Simulation summary

SnTe$_{4}$Y$_{2}$ in No. 2, bismuth dopant on a tin site, substituted fraction x = 1/5 | MACE-MPA-0 (machine-learned potential) | ΔE$_{sub}$ 0.35 eV
Al$_{3}$Fe$_{2}$Si in No. 227, gallium dopant on an aluminum site, substituted fraction x = 1/12 | hybrid DFT (HSE06) | ΔE$_{sub}$ 0.42 eV
HfSn2S2Se4 in P3m1, Cl substituting for S (next to 3 Hf), 1 in 8 | PET-OMat-S+D3(BJ) (machine-learned potential) | ΔE$_{sub}$ -0.23 eV
2H-Si, substitutional manganese dopant, substituted fraction x = 1/72 | DFT (r2SCAN) (remark: doubtful) | ΔE$_{sub}$ 1.86 eV
In$_{3}$Pd$_{12}$Sn in No. 123, cadmium dopant on an indium site (site 1 of 2), substituted fraction x = 1/6 | DFT (r2SCAN) | ΔE$_{sub}$ 0.80 eV
As$_{2}$Pd$_{7}$Te$_{2}$Zn in No. 139, lead dopant on an arsenic site, substituted fraction x = 1/4 | hybrid DFT (HSE06) (remark: doubtful: it includes the strain energy of another functional's geometry) | ΔE$_{sub}$ 0.69 eV
Al$_{5}$NbNi$_{2}$ in No. 12, iron dopant on a nickel site, substituted fraction x = 1/8 | hybrid DFT (HSE06) (remark: doubtful) | ΔE$_{sub}$ 1.72 eV
PbSe2 in I4/mcm, Lu substituting for Pb, 1 in 8 | MS0 (remark: doubtful) | ΔE$_{sub}$ -2.73 eV
Cs$_{2}$H$_{2}$Pd in No. 139, barium dopant on a cesium site, substituted fraction x = 1/10 | DFT (LDA) (remark: doubtful: it includes the strain energy of another functional's geometry) | ΔE$_{sub}$ -0.65 eV
BiO$_{4}$Ta in No. 30, tin dopant on a bismuth site, substituted fraction x = 1/4 | r2SCAN+D3(BJ)-ATM | ΔE$_{sub}$ 0.41 eV
Ga4PAs2Sb in Pm, Se substituting for As (site 1 of 2), 1 in 8 | hybrid DFT (HSE06) (remark: doubtful) | ΔE$_{sub}$ 0.58 eV
Cu$_{2}$Te$_{3}$Zr in No. 12, bromine dopant on a tellurium site (next to 2 Cu and 2 Zr), substituted fraction x = 1/12 | hybrid DFT (HSE06) (remark: doubtful: it includes the strain energy of another functional's geometry) | ΔE$_{sub}$ 0.19 eV
HgMgP$_{4}$Si$_{2}$ in No. 82, indium dopant on a magnesium site, substituted fraction x = 1/8 | DFT (LDA) (remark: doubtful: it includes the strain energy of another functional's geometry) | ΔE$_{sub}$ 1.63 eV
As$_{2}$Ca$_{3}$P in No. 189, scandium dopant on a calcium site (site 2 of 2), substituted fraction x = 1/18 | PET-OMAD-S (machine-learned potential) | ΔE$_{sub}$ -0.24 eV
Ni$_{2}$TeY$_{5}$ in No. 69, selenium dopant on a tellurium site, substituted fraction x = 1/4 | DFT (PBEsol) | ΔE$_{sub}$ -0.33 eV
CrIr$_{3}$ in No. 221, niobium dopant on a chromium site, substituted fraction x = 1/8 | r2SCAN+rVV10 | ΔE$_{sub}$ -1.26 eV
BMg$_{3}$N$_{3}$ in No. 123, antimony dopant on a boron site, substituted fraction x = 1/8 | DFT (PBEsol) (remark: doubtful) | ΔE$_{sub}$ 5.60 eV
Au$_{4}$Ga$_{3}$Sb$_{3}$ in No. 156, zinc dopant on a gold site (site 3 of 4), substituted fraction x = 1/12 | hybrid DFT (HSE06) | ΔE$_{sub}$ 0.58 eV
Cu$_{3}$Sn in No. 194, germanium dopant on a copper site, substituted fraction x = 1/18 | hybrid DFT (HSE06) (remark: doubtful: it includes the strain energy of another functional's geometry) | ΔE$_{sub}$ 1.09 eV
Hf2Ta3VC6 in P3m1, Ti substituting for Hf (site 2 of 2), 1 in 8 | DFT (r2SCAN) | ΔE$_{sub}$ 0.11 eV
CCl$_{8}$Sc$_{5}$ in No. 12, sulfur dopant on a chlorine site (site 2 of 4), substituted fraction x = 1/16 | hybrid DFT (HSE06) | ΔE$_{sub}$ 0.17 eV
Al$_{2}$In$_{2}$PSb$_{3}$ in No. 6, silicon dopant on an antimony site (site 1 of 3), substituted fraction x = 1/12 | PET-OMat-S (machine-learned potential) | ΔE$_{sub}$ 0.63 eV
R-phase BiFeO$_{3}$, gallium dopant on an iron site, substituted fraction x = 1/8 | r2SCAN+rVV10 | ΔE$_{sub}$ -0.79 eV
Sc2CuSe4 in I41/amd, Br substituting for Se, 1 in 16 | hybrid DFT (HSE06) | ΔE$_{sub}$ -1.40 eV